BEEF-vdW predicts that CdMgSeTe in R3m, No. 160 has a lowest optical phonon at the zone centre (negative if imaginary) of 42.04 cm⁻¹.